Calculated properties

## gas-phase reaction GeMe3(Me-amd) → GeMe3 + Me-amd, Me-amd: N,N'-dimethylacetamidinato
ωB97M(2)//PBE0-D3(BJ) results
remark: not checked against measurements
bond dissociation enthalpy (BDE) at 298 K: 339.0 kJ mol⁻¹

## YAu (Cmcm), r2SCAN structure, axes a < c < b
r²SCAN + Boltzmann transport with a constant relaxation time results
remark: this method missed its lab check on Hall coefficients for a constant mean free path; the mean Hall coefficient's sign depends on the scattering that is assumed
initial slope dρ_H/dB of the ordinary Hall resistivity for B ∥ a at 295 K (negative if electron-like): -6.25 ×10⁻¹⁰ m³/C
ordinary R_H at 295 K (H ∥ b, low-field limit, negative if electron-like): 0.198 ×10⁻¹⁰ m³/C
ordinary Hall coefficient R_0 in the low-field limit (T = 295 K, H ∥ c, negative for electrons): 5.17 ×10⁻¹⁰ m³/C
orientationally averaged weak-field ordinary Hall coefficient at 295 K: -0.292 ×10⁻¹⁰ m³/C

## the aqueous equilibrium [GaCl(H2O)5]²⁺ ⇌ [GaCl(OH)(H2O)4]⁺ + H⁺
ωB97M-V/SMD//B3LYP-D4 with 12 explicit outer waters plus a DLPNO-CCSD(T) correction found without them results
remark: the same calculation in ωB97M-V/SMD missed its lab check; the method's mean absolute error on like measurements is 1.9 log units
acidity constant pK_a at 25 °C: 2.0

## bare Ru(0001), N atom (bonded to 2 H and C, and to Ru of the surface) of intact adsorbed aniline, coverage 0.99 per nm²
r²SCAN on r²SCAN+rVV10 geometries results
Q_Bader of N (ground state): -1.25 e
N Bader charge (core-hole state, incl. hole charge): -1.34 e
Bader electrons gained by the adsorbate upon core-hole creation (overestimates the charge transfer): 0.70

## dissociation of adsorbed CHCHCC into adsorbed CCHCC and an adsorbed H atom on Si-terminated PtSi(011) (axes b < a < c)
RPBE//rev-vdW-DF2 results
remark: not checked against measurements
energy change of the surface reaction, each species adsorbed on its own: 0.99 eV

## Pt on N's site in free-standing monolayer h-BN
r²SCAN+rVV10 results
remark: depends on the cell's size; not checked against measurements
formation energy when neutral (from fcc Pt and N2 gas): 6.63 eV

## prereaction complex for gas-phase formation of PtH(NH₂)Cl₂(CO) from PtCl₂(CO) and NH₃ by oxidative addition (OA), 2S+1 = 1
PBE0-D3(BJ)//ωB97X-D3(BJ) results
remark: not checked against measurements
H − H(separated reactants) at 298 K: -200.3 kJ mol⁻¹

## reaction Ti(CH3CH(CH3)O)2(NH)* + H* → Ti(CH3CH(CH3)O)(NH)* + CH3CH(CH3)OH* on N/Ti-terminated TiN(100)
optB88-vdW//rev-vdW-DF2 results
remark: the same calculation in rev-vdW-DF2 missed its lab check; the saddle is only one stage's, and another may be higher; DFT didn't follow the whole path
reaction barrier referenced to the separately adsorbed reactants: 1.59 eV

## Sr-site-substituted SrTiO₃ in the perovskite structure (4 Ca per 8 f.u.), one quasi-random cell, (110) film clamped to the lattice of SrRuO3, space group P1, pseudocubic axes a ≤ b
GGA-PBEsol results
remark: not checked against measurements; the perovskite cell's tilts and polarity may come from its cation order; functionals give different space groups; for one orientation of the dopants; omits the quantum motion that keeps real SrTiO3 non-polar; includes local shifts around the defects
avg. Ti polar shift ∥ a: 0.028 Å
mean Ti polar displacement along the b axis: 0.162 Å
average c-axis polar displacement of titanium atoms: 0.028 Å

## free-standing (001) slab of polar orthorhombic (Pca21) ZrO₂ with 6 cation layers, polar direction c, 27 Å² surface cell with 1 F⁻ attached to the positive face and 1 O exchanged for F on the negative face
one-shot HSE06 on r²SCAN+rVV10 orbitals and geometries results
remark: not checked against measurements; the k-mesh can miss a band edge
E_ea relative to the bulk conduction-band edge (positively polarised face): 1.74 eV
E_vac − E_CBM(bulk) at the negative polar face: 2.81 eV

## reaction TaCp(NH)(CO)* → TaCp(CO)* + NH* on N-terminated ε-TaN(10-11)
optB88-vdW//rev-vdW-DF2 results
remark: the same calculation in rev-vdW-DF2 missed its lab check; the saddle has no imaginary mode on a rigid slab; the barrier may be too low, as DFT didn't follow the whole path
barrier height from the adsorbed reactant to the transition state: 0.36 eV

## Hf₀.₅Zr₀.₅O₂:Mg (Pca2₁, 3.12% cation-site substitution, 1.56% of O sites vacant for charge balance), lattice-matched to the polar phase's (001) plane under -3% biaxial strain, own minimum-energy orientation, cation disorder from a single Zr₁₆Hf₁₅MgO₆₃ SQS
r²SCAN+rVV10 results
mean atomic charge of Mg from Bader analysis: 1.76 e
mean atomic charge of Hf from Bader analysis: 2.72 e
mean atomic charge of Zr from Bader analysis: 2.68 e
mean atomic charge of O from Bader analysis: -1.36 e

## an isolated pair of neutral Ga and Sb atoms, lowest electronic state found, relative to the separate atoms
scalar-relativistic MP2 results
remark: not checked against measurements
potential energy of interaction with the atoms 0.8 Å apart: 461.3 eV
potential energy of interaction with the atoms 0.9 Å apart: 280.3 eV
potential energy of interaction with the atoms 1 Å apart: 170.7 eV
potential energy of interaction with the atoms 1.1 Å apart: 105.5 eV
potential energy of interaction with the atoms 1.2 Å apart: 66.35 eV
potential energy of interaction with the atoms 1.3 Å apart: 42.24 eV

## gaseous Ni(C2Me2)(CO), name: (2-butyne)(carbonyl)nickel
ωB97M-V//ωB97X-D3(BJ) results
remark: not checked against measurements
adiabatic IP: 6.41 eV

## diamond cubic silicon (Fd3̄m), Wᵢ, electrically neutral, 1x10^20 defects/cc
r²SCAN + T-matrix and Boltzmann transport results
remark: this method missed its lab check
reduction in lattice thermal conductivity at 300 K: 72 %
defect contribution to the thermal resistivity at 300 K: 15 m K/kW

## adsorbed CH on the (321) surface of molybdenum, cell cross-section 1.11 nm^2
rev-vdW-DF2 results
Φ(θ = 7.2 nm⁻²): 4.11 eV
average QTAIM (Bader) charge per adsorbate at 7.2 nm⁻²: -0.98 e

## amorphous In-Ga-Zn oxide (In:Ga:Zn = 1:3:2), O atom (bonded to 2 In and 2 Zn at 1.91 to 2.18 Å), defect-free, quenched sample 4
LAK on r²SCAN geometries results
remark: such values missed their lab check; a learned potential made the glass
¹⁷O quadrupolar coupling constant C_Q: 3.28 MHz

## Al(CH3)I2 adsorbed on Cu(111)
optB88-vdW//rev-vdW-DF2 results
remark: the same calculation in rev-vdW-DF2 missed its lab check
chemisorption or physisorption energy (negative if bound): -2.20 eV
E_form using solid Al and CH₄, HI and H₂ gases as references: -3.71 eV

## organosilicate glass (SiCOH) with CH2 as a quarter of its bridges (modelled as Si32C16O48H32), reaction Si-C + H2 → Si-H + H-C of one molecule with one Si-C bond, at one 1.86 Å bond picked for a low transition state, with the attacked Si bonded to 1 O and 3 C, and the leaving C to 2 H and 2 Si at angles of 99°, 107° and 132° to the bond, in the product
r²SCAN+rVV10 results
remark: the glass is a bond-switching model
Bader effective charge of the Si being attacked: 2.87 e
Bader charge on the leaving C atom: -0.76 e
Bader charge q of the attacking H from the incoming molecule: -0.66 e
net atomic charge of the transferred H from Bader analysis: 0.01 e

## chlorine incorporated in place of oxygen in an amorphous oxide of In, Ga and Zn in the atomic ratio 1:1:2, fourfold oxygen site, bonds before substitution 1.94 and 2.00 Å to Zn, 2.12 Å to In and 2.14 Å to Ga, ε_F at the CBM, ½Cl₂ and ½O₂ as references
HSE06 hybrid DFT results
remark: a learned potential made the glass; not checked against measurements; one site in one model; includes a lasting rearrangement of the glass
formation energy of the defect in the -1 charge state: 3.30 eV

## gaseous RuH2F2, name: difluorodihydridoruthenium
ωB97M-V without VV10//ωB97X-D3(BJ) results
electric dipole moment: 0.55 D

## cubic LiRh₂Ge (Fm3̄m), r2SCAN-optimized geometry
GGA-PBEsol results
ρ₀ × λ, isotropic constant electron mean free path: 11.0 ×10⁻¹⁶ Ω m²

## beta-Si3N4 (P63/m), Sb on N's site, charge -1, spin 1/2, on the N site with 3 Si at a mean 1.74 Å, about Cs symmetry, nucleus: N with 3 Si at 1.73 to 1.77 Å, 3.09 Å from the atom with the most spin
HSE06 hybrid DFT results
remark: this charge is never the stable one
isotropic part of the nitrogen-14 hyperfine tensor: 25.8 MHz
¹⁴N anisotropic hyperfine constant b (A∥ = a + 2b): 1.78 MHz
¹⁴N nuclear quadrupole coupling constant: -2.27 MHz
EFG asymmetry parameter η: 0.11
Voronoi spin population of the atom: 0.057 electrons
N_s↑ − N_s↓ in the atom's PAW sphere: 0.008 electrons

## monoclinic IGZO (P2/m), Si_Ga-V_Zn complex, Ga and Zn ordered in rows, charge -1, C1 symmetry, local vibrational mode: the 2nd highest of 4, mainly a stretch of O-Si
RPBE at r²SCAN's lattice results
remark: its lab check passed, but had no case like this
harmonic frequency: 849 cm-1